Simulation summary

HSE06 hybrid DFT run on HfCdN2 (P3m1) finished: calculated E_gap = 2.20 eV